Pd migration by the interstitial mechanism in TaSi2 (space group P6222) was studied in r2SCAN, where its μ(Pd) at the transition state equals 0 μ_B, its relaxation volume ΔV_rel at the transition state equals 21.5 Å³, its minimum Pd-Si distance at the transition state equals 2.18 Å and its minimum Pd-Ta distance at the transition state equals 2.59 Å.